Computed values

* Co3Fe2Ga(10-10) slab (P-3m1), 6.9 Å thick: GGA-PBEsol surface energy σ 2.72 J/m2
* AgCu6 (Immm), (110) surface, 6.3 Å film: EAM (force field) surface energy σ 1.36 J/m2